Computed values

r2SCAN+rVV10 with HSE06 band edges gives Fe on Cd's site in Cd4TeSeS2 (space group I-42m) a no. of unpaired electrons for defect charge +1 of 5 and a no. of unpaired electrons for defect charge 0 of 4.